At the DFT-PBEsol level, the band of the O-H stretch of weakly hydrogen-bonded OH bonded to three La (the higher in wavenumber of 2 such; one mode per cell) on hydroxylated h-La2O3(0001) (10.0 OH nm⁻²) (simulation cell of 1.2 nm²) (remark: not checked against measurements; one of several forms of this termination; rough, from few k-points) shows an infrared intensity (per cell, summed over both in-plane directions) of 420 km/mol. According to DFT-r2SCAN, an O atom (bonded to 1 In, 1 Ga and 2 Zn; 2.70 Å from the defect) at an O vacancy holding one H (charge -1; as H on metal; the missing O was bonded to 3 In and 1 Zn; nearest metals Zn at 2.1 Å, In at 2.3 Å, In at 2.5 Å, In at 2.5 Å and In at 2.8 Å) in low-density amorphous structure of InGaZnO4 at 5.53 grams per cubic centimetre (remark: such values missed their lab check; a learned potential made the glass; it may ionize in a larger cell; metals trap two of the electrons, and in HSE06 such forms are almost never as stable as charge +1) has a quadrupole coupling C_Q of ¹⁷O of 2.21 MHz and a field-gradient asymmetry η of 0.33. At the DFT-r2SCAN level, Mo-segregated Ru(0001)/TiN(001) coincidence interface (on the most open Ru position, 1 solute per 1.01 nm², 16:11 surface-cell ratio, 4.3° in-plane rotation, TiN under 3.1% and -0.2% strain) (remark: not checked against measurements; an idealized interface, with no sites tried inside the TiN) shows a segregation energy from a substitutional site in bulk Ru (negative if bound) of -0.29 eV. According to PBEsol ΔSCF on r²SCAN+rVV10 geometries, a Cl atom (in Cl2P; bonded to P, and to Hf of the surface) of reacted PCl3 (split into Cl2P (on Hf and O) and Cl (on Hf)) on OH-terminated m-HfO2(-111) (terminal OH: 2.3 nm⁻², bridging OH: 2.3 nm⁻²) (θ = 0.76 nm⁻²) (remark: its lab check passed, but had no case like this; other products may be lower) has a core-level Cl 2p3/2 binding energy (from the vacuum level of the adsorbate-free surface, calibrated to one measured line) of 204.25 eV. At the r²SCAN+rVV10//rev-vdW-DF2 level, SiH4 adsorbed on a CoSi(100) surface terminated by cobalt and silicon and already carrying 1.9 cyclopentadienyl ligands per square nanometer (A = 1.56 nm²) (remark: the same calculation in rev-vdW-DF2 missed its lab check on clean surfaces; the slab's lower magnetic state isn't used) shows an adsorption energy (negative if bound) of -1.34 eV. According to PBEsol on r²SCAN+rVV10 geometries, TiO2 in the anatase structure with 1 interstitial B accompanying 3 B-for-Ti substitution per 16 formula units (minimum-energy configuration among those examined, symmetry P1, at zero applied stress, ideal anatase axes ordered a ≤ b) (remark: not checked against measurements) has a mean Born effective charge of Ti along a of 5.80 e, a mean Born effective charge of Ti along b of 5.44 e, a mean Born effective charge of Ti along c of 5.49 e, a mean Born effective charge of B along a of 3.04 e, a mean Born effective charge of B along b of 2.48 e and a mean Born effective charge of B along c of 2.91 e. According to DFT-r2SCAN, the Be-Si pair (BeAl–SiAl) in zinc-blende AlAs (in the q = 0 charge state) has a Bader charge of Al (mean over 2 atoms 5.2 Å from the defect's centre) of 1.99 e, a Bader charge of Al (one atom 5.9 Å from the defect's centre) of 1.98 e and a Bader charge of Al (one atom 6.0 Å from the defect's centre) of 1.98 e. According to ωB97M-V/SMD//B3LYP-D4 with no outer waters, the aqueous conversion of [Ni(C3H4N2)2(OH)(H2O)3]⁺ (octahedral, triplet, ligand bound by 2 ring N, protonated at ring N ×2) to [Ni(C3H4N2)2(OH)(H2O)]⁺ (square planar, singlet, ligand bound by 2 ring N, protonated at ring N ×2) (balanced by liquid water; ligand, in any protonation state: imidazole) (remark: not checked against measurements) has a standard Gibbs energy change at 25 °C of 49.3 kJ/mol. According to r²SCAN+rVV10//rev-vdW-DF2, the reaction AlI* → Al* + I* on Al/Co-terminated CoAl(110) precovered with 5.5 P per nm² (0.91 nm² cell) (remark: the same calculation in rev-vdW-DF2 missed its lab check on clean surfaces' barriers; the slab's lower magnetic state isn't used) has an energy of the transition state relative to the gas-phase reactant of -2.26 eV. At the DD-PBE0 on HSE06 geometries level, Re on Si's site in beta-Si3N4 (space group P63/m) (charge +2, spin 1/2, about Cs symmetry, nucleus: N with 2 Si at 1.77 to 1.79 Å and 1 Re at 1.85 Å, 1.85 Å from the atom with the most spin) shows an isotropic ¹⁴N hyperfine coupling a of -4.24 MHz, an axial ¹⁴N hyperfine coupling b (A∥ = a + 2b) of 2.25 MHz, a quadrupole coupling eQVzz/h of ¹⁴N of 0.83 MHz and a net spin on the atom (in its Voronoi cell) of 0.022 electrons. At the HISS level, Ag on Al's site in wurtzite AlN (space group P63mc) (net spin 2 μB at charge 0 and 1 μB at charge -1) (remark: such values missed their lab check) shows an emission width at 0 K (electron capture at charge 0) of 0.49 eV and an emission width at 0 K (hole capture at charge -1) of 0.47 eV. According to r²SCAN on HSE06 geometries, the Hf-Si pair (HfAl–SiAl) in θ-Al2O3 (charge -1, spin 1/2, on the Al site with 4 O at a mean 1.77 Å and the Al site with 6 O at a mean 1.93 Å, about Cs symmetry, nucleus: Al with 4 O at 1.76 to 1.81 Å, 2.98 Å from the atom with the most spin, mean of 2 alike) has a quadrupole coupling eQVzz/h of ²⁷Al of -5.25 MHz and a net spin on the atom (in its Voronoi cell) of 0.159 electrons. According to HSE06-D3(BJ)//r²SCAN+rVV10, the etch step (*O)SiF3 + HCl(g) → *OH + SiClF3(g) (HCl breaking the last Si-O back bond; once the site has reacted with 2 HF) on a-SiO2 with 4.1 F atoms/nm² (Si site, reactant r(Si-F) = 1.56, 1.57, 1.57 Å and r(Si-O) = 1.60 Å, rupture of the 1.60 Å bond, A_cell = 1.45 nm²) (remark: not checked against measurements; one patch of a glass that a learned potential made; one site of one small amorphous model; the surface is metastable, as it has a lower form) has an adsorption energy before reaction (negative if bound) of -0.23 eV, a reaction energy (from the separated reactants to the separated products) of 0.51 eV, a reaction energy (from the separated reactants to the adsorbed products, before desorption) of 0.12 eV and a desorption energy of the gaseous product of 0.39 eV. According to DFT-r2SCAN, (Y, P)-codoped t-Hf0.5Zr0.5O2 (P42/nmc) with dopants on 6.25% and 6.25% of cation sites, respectively (unstressed, disorder represented by a single Hf14Zr14Y2P2O64 quasirandom cell) (remark: not checked against measurements; the tetragonal cell is distorted, and is tetragonal only on average) has a shortest edge of the pseudocubic cell of 5.089 Å, a middle edge of the pseudocubic cell of 5.120 Å and a longest edge of the pseudocubic cell of 5.207 Å. According to DFT-r2SCAN, an O vacancy with added 2 F near the interface of orthorhombic Hf0.5Zr0.5O2(100) on amorphous SiO2 (0.3 Å into the orthorhombic Hf0.5Zr0.5O2 from interface 1) (remark: one site in one model; the defect moves or rebonds away from this site; not checked against measurements) has a binding energy (positive if bound) relative to 2 separate atoms of interstitial F 5.9 Å into the amorphous SiO2 (Fermi level at the VBM of orthorhombic Hf0.5Zr0.5O2) of 5.08 eV. At the r²SCAN-D4//ωB97X-D3(BJ) level, the gas-phase dissociative electron attachment e⁻ + ZrF4(NCMe) → ZrF3(NCMe) + F⁻ (NCMe: acetonitrile) (remark: not checked against measurements) shows a thermochemical threshold energy at 0 K of 2.87 eV.